Simulation summary

With optB88-vdW//rev-vdW-DF2, we obtain for the dissociation of adsorbed MoF6 into adsorbed MoF5 and F on CH3-precovered Mo(110) (3.6 CH3 per nm²) (1.12 nm² of surface per periodic cell) (remark: the same calculation in rev-vdW-DF2 missed its lab check on clean surfaces' barriers; any barrier to entering the layer is left out; the saddle is mainly another motion than the bond's breaking; further bonds break past the saddle) a transition-state level on the energy profile, with the gas-phase reactant as zero of -2.47 eV.
Calculations on the reaction Rh(acac)(cod)* → Rh(cyclo[CH2CH2CHCHCH2CHCHCH])(acac)* + H* on Rh(111) precovered with 23.5 B per nm² (1.57 nm² cell, acac: acetylacetonate, cod: 1,5-cyclooctadiene) with RPBE//rev-vdW-DF2 (remark: the layer has a lower arrangement that the search missed; the surface itself rearranges; the search may have missed a lower arrangement of the layer) yield a transition-state level on the energy profile, with the gas-phase reactant as zero of 1.81 eV.
With RPBE//rev-vdW-DF2, we obtain for the reaction Ir(C2H4)2(acac)* → Ir(CH3C(O)CC(CH3)O)(C2H4)2* + H* on Ir(111) precovered with 2.5 acac per nm² (1.61 nm² cell, acac: acetylacetonate) (remark: the barrier may be far too high, as the path may not begin at the reactant's lowest pose; any barrier to entering the layer is left out) a transition-state level on the energy profile, with the gas-phase reactant as zero of 4.97 eV.
With optB88-vdW//rev-vdW-DF2, we obtain for the elementary step N2H4* → NH2NH* + H* on the Ru(0001) surface precovered by 3.1 Me-amd nm⁻² (1.59 nm² cell, Me-amd: N,N'-dimethylacetamidinate) (remark: the same calculation in rev-vdW-DF2 missed its lab check on clean surfaces' barriers; any barrier to entering the layer is left out) a transition-state level on the energy profile, with the gas-phase reactant as zero of 0.13 eV.
Calculations on H transfer to the surface (SiH3Cl* → SiH2Cl* + H*) on the Si-terminated (112) slab of tetragonal MoSi2 with a preadsorbed Cl layer of 8.1 atoms nm⁻² (1.24 nm² of surface per periodic cell) with r²SCAN+rVV10//rev-vdW-DF2 (remark: the same calculation in rev-vdW-DF2 missed its lab check on clean surfaces' barriers; the layer has a lower arrangement that the search missed; the surface itself rearranges; the layer rearranges into a higher form than its reference, and a lower one may exist; may include a further rebuilding of the surface) yield a transition-state level on the energy profile, with the gas-phase reactant as zero of 1.45 eV and a transition-state destabilization relative to the clean surface, both energies referenced to the gas (positive = less stable) of 1.44 eV.
With rev-vdW-DF2, we obtain for the reaction Al(CH3)2Cl* → Al(CH3)Cl* + CH3* on Al/Sc-terminated Al3Sc(111) precovered with 3.0 (Cp) per nm² (2.03 nm² cell) (remark: this method missed its lab check on clean surfaces' barriers; the surface itself rearranges; may include a further rebuilding of the surface; any barrier to entering the layer is left out) a transition-state level on the energy profile, with the gas-phase reactant as zero of -0.03 eV.
With optB88-vdW//rev-vdW-DF2, we obtain for the reaction Ni(Me-amd)2* → Ni(Me-amd)* + Me-amd* on Al/Ni-terminated NiAl(110) precovered with 2.4 Me-amd per nm² (1.64 nm² cell, Me-amd: N,N'-dimethylacetamidinate) (remark: the same calculation in rev-vdW-DF2 missed its lab check on clean surfaces' barriers; the barrier may be far too high, as the path may not begin at the reactant's lowest pose; the saddle has no imaginary mode on a rigid slab; any barrier to entering the layer is left out) a transition-state level on the energy profile, with the gas-phase reactant as zero of -1.32 eV.
With RPBE//rev-vdW-DF2, we obtain for SiH2I2(a) → SiH2I(a) + I(a) on Si-terminated CoSi2(111) predosed to a coverage of 9.0 Cl atoms/nm² (1.12 nm² of surface per periodic cell) (remark: the surface itself rearranges; may include a further rebuilding of the surface; only an estimate, as no saddle converged; the top lies below the separated reactants or products) a transition-state level on the energy profile, with the gas-phase reactant as zero of 3.00 eV and a transition-state destabilization relative to the clean surface, both energies referenced to the gas (positive = less stable) of 2.20 eV.